Formula	Symmetry	Case	Method	Remark	Result
4H-SiC	P6₃mc	As_Si–Hᵢ pair, quasi-cubic (k) Si site, total magnetic moment 1 μB for q = +1 and 0 μB for q = 0, metastable configuration for q = +1	DFT (r2SCAN)	one charge is never the lowest (negative U); such values missed their lab check	0 K emission peak width (FWHM) for capture of a CBM electron by the +1 charge state 0.50 eV
hydroxylated monoclinic HfO₂(1̄11) slab carrying 2.3 terminal OH groups, 2.3 bridging OH groups and 2.3 H₂O molecules per square nanometer of surface	-	F atom (in C4F5; bonded to C; F-C 1.36 Å; one of 3 alike) of reacted hexafluorobutadiene (split into F (on Hf) and C4F5 (on O)), surface concentration Γ = 0.76 nm⁻²	r2SCAN ΔSCF on r2SCAN+rVV10 geometries	not checked against measurements; other products may be lower	core-level F 1s binding-energy shift (relative to F bonded to C in gaseous C4F6, a weighted mean over 6 such atoms) -2.36 eV; initial-state part of the F 1s shift (relative to F bonded to C in gaseous C4F6, a weighted mean over 6 such atoms) -1.20 eV; final-state (screening) part of the F 1s shift (relative to F bonded to C in gaseous C4F6, a weighted mean over 6 such atoms) -1.16 eV
interstitial H near the interface of Si3N4 on GaN(1-100)	-	0.0 Å into the GaN from interface 2, bonded to 1 N at charge +1, bonded to 1 Si at charge -1	hybrid DFT (HSE06)	one site in one model; shallow levels aren't counted; its depth differs with its charge	stable charge state for E_F from E_V to E_C in GaN 1 e
hexagonal La₂O₃	-	Hf_La–Hᵢ pair, charge -1, spin 1/2, about Cs symmetry, nucleus: Hf with 5 O at 2.05 to 2.12 Å and 1 H at 2.10 Å, part of the defect, 4.13 Å from the atom with the most spin	hybrid DFT (HSE06)	a lower, rearranged state exists; the cell is far too small for this state	net spin within the atom's Voronoi cell 0.003 electrons; integrated d spin density inside the atomic PAW sphere 0.002 electrons
near-interface C vacancy at nitrided SiO₂ on the polar faces of 4H-SiC	-	3.8 Å into the 4H-SiC from interface 1, the Si face, (0001), of 4H-SiC against nitrided SiO2, at a site bonded to 4 Si, Fermi level at the VBM of 4H-SiC, against graphite	hybrid DFT (HSE06)	one site in one model; not checked against measurements	formation energy for a defect charge of +2 1.73 eV; formation energy for a defect charge of +1 3.17 eV; formation energy for a defect charge of 0 4.76 eV; formation energy for a defect charge of -1 7.43 eV; formation energy for a defect charge of -2 9.92 eV
cubic diamond (C)	-	As_C–Be_C pair, charge 0, spin 1/2, about C3v symmetry, nucleus: C with 4 C at 1.53 to 1.54 Å, 4.91 Å from the atom with the most spin, mean of 3 alike	r2SCAN on HSE06 geometries	in a test radical the isotropic part was over 25% off the all-electron value	carbon-13 contact hyperfine coupling 14.8 MHz; ¹³C anisotropic hyperfine parameter b (A∥ = a + 2b) 2.30 MHz
ZrO₂	Pca2₁	Crᵢ center	DFT (r2SCAN)	this charge state isn't settled	distance between Cr and its nearest neighbor O in the -1 charge state 1.96 Å; distance between Cr and its nearest neighbor O in the -2 charge state 2.00 Å
O dangling bond (backed by one Si) with added H near the interface of amorphous SiO2 on monolayer MoS2	-	at a depth of 0.5 Å in amorphous SiO₂ from interface 1	r2SCAN+rVV10	one site in one model; shallow levels aren't counted; a lower structure may be missing	lowest-energy charge state throughout the monolayer MoS₂ gap 0.00 e
gas-phase ligand-exchange reaction HfI₄ + SiH(CH₃)₃ → HfHI₃ + SiI(CH₃)₃	-	-	ωB97M-V//ωB97X-D3(BJ)	not checked against measurements	ΔH_rxn at 298 K 83.8 kJ/mol; molar Gibbs energy change on reaction at 100 °C and a pressure of 1 bar 75.2 kJ/mol; molar Gibbs energy change on reaction at 200 °C and a pressure of 1 bar 72.1 kJ/mol; molar Gibbs energy change on reaction at 300 °C and a pressure of 1 bar 68.8 kJ/mol; molar Gibbs energy change on reaction at 400 °C and a pressure of 1 bar 65.2 kJ/mol
Mg diffusion along the coincidence interface of Cu(001) with TiN(001)	-	13:9 supercell match, relative rotation 33.7°, with the strain (1.5% and 1.5%) applied to TiN	DFT (r2SCAN)	this method missed its lab check; an idealized interface	E_segr vs the solute in its ground-state site in bulk Cu (<0 = bound) -0.71 eV
amorphous multicomponent oxide with In, Ga and Zn cations in a mole ratio of 1:3:2	-	O atom (of a hydroxyl; neighbours Zn at 1.95 Å (which has 5 O), In at 2.10 Å (6 O); H at 0.983 Å; 0.98 Å from the defect) at interstitial H (charge +1; as a hydroxyl; nearest metals Zn at 2.3 Å, In at 2.6 Å, Ga at 2.8 Å, Zn at 2.9 Å and Ga at 2.9 Å), spectral broadening 1 eV, measured ZnO peak used as the energy calibration standard	r2SCAN with half a core hole	such values missed their lab check; a learned potential made the glass; includes a lasting rearrangement of the glass	O K-edge XANES onset energy at σ = 0.25 Mb 533.68 eV; centroid energy of the O K-edge absorption spectrum between 528 and 548 eV 540.18 eV; X-ray absorption peak energy E_p (O K edge, 1st of 2 peaks) 537.1 eV; O K-edge NEXAFS peak energy (2nd peak out of 2) 539.4 eV
a-In-Zn-O (cation ratio In:Zn = 1:3)	-	O atom (neighbours In at 2.16 Å (which has 5 O), In at 2.21 Å (5 O), In at 2.32 Å (5 O), Zn at 2.48 Å (5 O); 1.65 Å from the defect) at an O vacancy (charge +2; the missing O was bonded to 3 In and 1 Zn; nearest metals In at 2.0 Å, Zn at 2.3 Å, In at 2.4 Å, In at 2.7 Å and In at 3.5 Å)	r2SCAN with half a core hole	such values missed their lab check; a learned potential made the glass; includes a lasting rearrangement of the glass	change in oxygen K-edge X-ray absorption onset energy from that of the same atom without the defect -0.57 eV; O K-edge XAS centroid shift vs. the same atom in the defect-free structure -1.16 eV
P21/c monoclinic HfO₂ with cation-site Gd (12.5%) and anion-site F (6.25%)	-	no applied stress, one SQS realization with cell contents Hf₂₈Gd₄O₆₀F₄	DFT (r2SCAN)	not checked against measurements	mean high-frequency relative permittivity 4.37
intermediate in the aqueous cleavage of the Si-O bond of Si(OH)3-OC(O)CH3 (a cluster model of deposited SiO2) by OH⁻	-	3 further explicit waters, etchant at 1 mol/L, associative path; at this point: adduct	B3LYP-D4/C-PCM	-	interatomic distance r(Si-O) for the bond to the departing group 1.964 Å
β-Si3N4(0001) with 6.0 NH2 and 6.0 NH per nm²	-	band of the antisymmetric N-H stretch of weakly hydrogen-bonded NH2 bonded to Si (one mode per cell) at the reacting site before the step N-H* + SiHCl3 → N-SiHCl2* + HCl, 1.5 nm² cell	r2SCAN+rVV10	such values missed their lab check in r2SCAN+rVV10; rough for a hydrogen-bonded group	Morse-estimated fundamental ν_01 3442 cm^-1
CH₃OH* → CH₃O* + H* on Ru(101̄5) with 2.4 Me-amd per nm²	-	1.69 nm² cell, Me-amd: N,N'-dimethylacetamidinate	rev-vdW-DF2	this method missed its lab check on clean surfaces' barriers; any barrier to entering the layer is left out	energy of the activated complex relative to the reactant in the gas phase -0.09 eV